First-principles data

Crystal  Space group  System  Functional  Remark  Isotropic component of the ¹⁷⁷Hf hyperfine tensor [MHz]  Dipolar ¹⁷⁷Hf hyperfine coupling constant T (A∥ = a_iso + 2T) [MHz]
hafnium(IV) oxide (HfO₂)  Pca2₁  substitutional Sr impurity at the Hf site, charge -1, spin 1/2, about C1 symmetry, nucleus: Hf with 7 O at 2.02 to 2.27 Å, 4.0 Å from the atom with the most spin  PBEsol on HSE06 geometries  this charge is never the stable one; the electron may be partly the host's own; the isotropic part lacks core polarization  11.2  5.45